Calculated properties

compound, case, theory, remark, segregation energy from a substitutional site in bulk TiSi2 (negative if bound) [eV]
B substituting for Si at the (113) twin boundary in C54 TiSi2, "substituting for Si 1.7 Å from the boundary plane, one solute atom per 0.72 nm², with a the shortest axis and c the longest", r²SCAN, not checked against measurements, -0.60